With r2SCAN, we obtain for LaRhGa2 in Cmmm, no. 65 a width of the photon-energy range with hyperbolic dispersion of 0.00 eV and an average imaginary part of the interband relative permittivity (800–2500 nm) of 32.
Calculations on NbV3Ru2 in Cmmm, no. 65 with r2SCAN yield a width of the photon-energy range with hyperbolic dispersion of 0.00 eV and an average imaginary part of the interband relative permittivity (800–2500 nm) of 68.
With r2SCAN, we obtain for TmNi10Si2 in P4/nmm, no. 129 a width of the photon-energy range with hyperbolic dispersion of 0.00 eV and an average imaginary part of the interband relative permittivity (800–2500 nm) of 49.
With r2SCAN+rVV10, we obtain for Sr6As3O2 in I4/mmm, no. 139 a width of the photon-energy range with hyperbolic dispersion of 0.15 eV and an average imaginary part of the interband relative permittivity (800–2500 nm) of 4.6.
With r2SCAN, we obtain for MgZr2Cu6 in P6/mmm, no. 191 a width of the photon-energy range with hyperbolic dispersion of 0.00 eV and an average imaginary part of the interband relative permittivity (800–2500 nm) of 51.
Calculations on PdAuZn6 in P4/mmm with r2SCAN yield a width of the photon-energy range with hyperbolic dispersion of 0.00 eV and an average imaginary part of the interband relative permittivity (800–2500 nm) of 26.
Calculations on Pd2InGe in P2_1/m, no. 11 with r2SCAN yield a width of the photon-energy range with hyperbolic dispersion of 0.00 eV and an average imaginary part of the interband relative permittivity (800–2500 nm) of 31.
With r2SCAN, we obtain for Cr2PdC in R3m, no. 160 a width of the photon-energy range with hyperbolic dispersion of 0.00 eV and an average imaginary part of the interband relative permittivity (800–2500 nm) of 43.
Calculations on La2Rh4Ge3Si in P-4m2, no. 115 with r2SCAN yield a width of the photon-energy range with hyperbolic dispersion of 0.00 eV and an average imaginary part of the interband relative permittivity (800–2500 nm) of 39.
With r2SCAN, we obtain for VCoAl in Cmcm a width of the photon-energy range with hyperbolic dispersion of 0.00 eV and an average imaginary part of the interband relative permittivity (800–2500 nm) of 42.
Calculations on LaRhPdGe2 in P4/nmm, no. 129 with r2SCAN yield a width of the photon-energy range with hyperbolic dispersion of 0.00 eV and an average imaginary part of the interband relative permittivity (800–2500 nm) of 41.
With r2SCAN, we obtain for BaCuIn6 in P4/mmm, no. 123 a width of the photon-energy range with hyperbolic dispersion of 0.00 eV and an average imaginary part of the interband relative permittivity (800–2500 nm) of 40.
Calculations on Hf4AlGeC2 in P-6m2, no. 187 with r2SCAN yield a width of the photon-energy range with hyperbolic dispersion of 0.00 eV and an average imaginary part of the interband relative permittivity (800–2500 nm) of 27.
With r2SCAN, we obtain for CaPd4In6 in P-6m2, no. 187 a width of the photon-energy range with hyperbolic dispersion of 0.00 eV and an average imaginary part of the interband relative permittivity (800–2500 nm) of 51.
With r2SCAN, we obtain for Mg6Au5 in Immm a width of the photon-energy range with hyperbolic dispersion of 0.00 eV and an average imaginary part of the interband relative permittivity (800–2500 nm) of 55.
Calculations on La2CuAuAl6 in P4mm, no. 99 with r2SCAN yield a width of the photon-energy range with hyperbolic dispersion of 0.00 eV and an average imaginary part of the interband relative permittivity (800–2500 nm) of 38.